DFT results

1. K2NiF4-type SrLaCoO4 (I4mm, #107): r2SCAN+U mean Bader charge (Sr) 1.58 e, mean Bader charge (La) 2.10 e, mean Bader charge (Co) 1.50 e, mean Bader charge (O) -1.29 e
2. RbLiRhF6 (P312, #149): r²SCAN formation energy -2.41 eV/atom
3. C26H34N2O4S4 (P-1, #2): r2SCAN+rVV10 shifted to the HSE06 gap refractive index at 589 nm (at 5° from a) 1.36, refractive index at 589 nm (at 46° from c) 1.75, refractive index at 589 nm (at 44° from c) 3.35
4. Ba4Ru3OsO12 (R-3m, #166): r²SCAN net magnetic moment 0.00 μB/atom
5. Mg5NiAu6 (Immm, #71): r²SCAN mean Bader basin volume (Mg) 5.6 Å³, mean Bader basin volume (Ni) 12.1 Å³, mean Bader basin volume (Au) 26.8 Å³
6. La6RhIr2N (R3, #146): r²SCAN mean interband ε2 from 800 to 2500 nm 30
7. Sc2Zn15In2 (R-3m, #166): r²SCAN plasma frequency 4.22 eV, rms Fermi velocity 6.91 ×10⁵ m/s, resistivity times mean free path 20.4 ×10⁻¹⁶ Ω m², lowest plasma frequency 3.87 eV, highest plasma frequency 4.84 eV, resistivity times mean free path along best axis 16.7 ×10⁻¹⁶ Ω m²
8. NaTlSiF6 (P312, #149): HSE calculated least direct gap 6.87 eV, calculated band gap with spin-orbit coupling 6.42 eV, calculated least direct gap with spin-orbit coupling 6.55 eV
9. C9H16DyNaO9 (P-1, #2): r2SCAN+rVV10 electrons per atom (filled shells, O 2p) 4.7, band centre from the valence band top (filled shells, O 2p) -2.79 eV
10. C12H8F12I2N2 (P-1, #2): r2SCAN+rVV10 field gradient Vzz (N) -7.29 ×10²¹ V/m², field gradient's asymmetry (N) 0.07, quadrupole coupling size (N) 3.60 MHz, highest NQR line (N) 2.77 MHz, field gradient Vzz (I) 124 ×10²¹ V/m², field gradient's asymmetry (I) 0.01
11. Rb2CaUSe4 (P2/m, #10): r2SCAN+rVV10 shifted to the HSE06 gap refractive index at long wavelengths 2.12, electronic permittivity 4.49, refractive index at 589 nm 2.22, birefringence at long wavelengths 0.133, birefringence at 589 nm 0.194, onset of direct absorption at 1 per μm 2.79 eV
12. Cs3Au2Br7 (I4/mmm, #139): r2SCAN+rVV10 interband ε2 (3 eV) 2.0, interband ε2 (5 eV) 1.7